First-principles data

Calculations on the band of the Si-N stretch of NH2 bonded to Si (mixed with the motion of the slab's own bonds; 2 modes per cell) at the reacting site after the step N-H* + Ru(EtCp)(dmpd) → N-Ru(EtCp)* + Hdmpd (dmpd = 2,4-dimethylpentadienyl) on NH₂/NH-terminated β-Si₃N₄(0001) (6.0 NH₂ nm⁻², 6.0 NH nm⁻²) (1.5 nm² cell) with r2SCAN+rVV10 (remark: such values missed their lab check in r2SCAN+rVV10; the product may have lower forms) yield a harmonic wavenumber (intensity-weighted mean) of 858 cm-1 and a harmonic wavenumber with D in place of H of 812 cm-1.
With r2SCAN+rVV10, we obtain for the band of the O-H stretch of hydrogen-bonded OH bonded to Hf (one mode per cell) at the reacting site after the step O-Hf(C5H5)(NMe2)(OH)* + H2O → O-Hf(C5H5)(OH)2* + HNMe2 (earlier: HfCp(NMe2)3 binds at O-H and loses NMe2 as HNMe2, then H2O replaces the grafted group's NMe2 with OH, releasing HNMe2) on hydroxylated (101) face of α-cristobalite SiO₂ with 4.9 OH nm⁻² present as single silanols (1.6 nm² cell) (remark: such values missed their lab check in r2SCAN+rVV10; the product may have lower forms) a harmonic wavenumber of 3669 cm-1 and a harmonic wavenumber with D in place of H of 2675 cm-1.
Calculations on the band of the bend of CH bonded to two C (mixed with the C-C stretch of CH bonded to two C; the 2nd highest in wavenumber of 7 such; one mode per cell) at the reacting site after the step Si-H* + CoCp2 → Si-C5H5* + CoH(C5H5) on H-saturated Si(100)-2×1 (two H per dimer, one on each Si) (1.2 nm² cell) with PBEsol (remark: the product may have lower forms) yield a harmonic wavenumber of 1272 cm-1.
Calculations on Nb on Mo's site next to O on S's site in 2H-MoS2 in P63/mmc (2H polytype, at the measured lattice, charge -1, Cs symmetry, local vibrational mode: the 4th highest of 4, mostly of atoms other than the defect's O, in a phonon gap) with r2SCAN (remark: its lab check passed, but had no case like this) yield a harmonic wavenumber of 253 cm-1.